Calculated properties

| Crystal | System | Theory | Remark | VBM depth below vacuum [eV] |
|---|---|---|---|---|
| GeTe | sheet | HSE06@PBE | - | 4.4 |
| ordered GeS0.5Se0.5 | 2D form, ε_biax = +2% in plane | DFT (LDA) | - | 4.8 |
| GaS | sheet, on the lattice of GaSe | DFT (PBE) | - | 6.1 |
| Bi3GaTe6 | sheet, on the lattice of Bi3SbTe6 | DFT (PBEsol) | - | 5.3 |
| GaBiS3 | 2D form | HSE06@PBE | - | 6.4 |
| In6Se5S | 2D form, ε_biax = -1.2% in plane | DFT (PBEsol) | - | 6.2 |
| CrCl3 | 2D form, ε_biax = +3% in plane | DFT (PBEsol) | - | 6.5 |
| VBiTe3 | 2D form, in the BiSbTe3 lattice | r2SCAN+D3(BJ) | doubtful | 4.9 |
| HfS2 | 2D form | DFT (PBE) | - | 6.4 |
| CuF2 | 2D form | HSEsol | - | 9.9 |
| ordered MoS0.5Se1.5 | 2D form, uniaxial strain of +3.2% parallel to the shortest primitive vector, no Poisson relaxation | DFT (r2SCAN) | doubtful | 5.5 |
| BiSnSbSe4 | 2D form | hybrid DFT (HSE06) | doubtful | 5.8 |